When tetragonal K1 Li1 O6 V2 in I-4, No. 82 is calculated with r²SCAN, the crystal density is 2.59 g/cm^3, the energy relative to competing phases is 40 meV atom⁻¹ and the atomisation energy per atom is 5.39 eV per atom. When hexagonal Mo1 N2 Nb1 in P6<sub>3</sub>/mmc, No. 194 is calculated with r²SCAN, the crystal density is 8.64 g/cm^3, the atomisation energy per atom is 6.30 eV per atom and the N(E<sub>F</sub>) is 0.28 per eV per atom. When orthorhombic Sb1 Zr1 in Cmcm, No. 63 is calculated with r²SCAN, the crystal density is 7.44 g/cm^3, the atomisation energy per atom is 4.93 eV per atom and the N(E<sub>F</sub>) is 0.63 per eV per atom. We ran r²SCAN on rhombohedral Ba3 Fe2 O9 Ru1 in R3m, No. 160 and found that its crystal density is 6.33 g/cm^3, its energy relative to competing phases is 13 meV atom⁻¹ and its atomisation energy per atom is 5.36 eV per atom.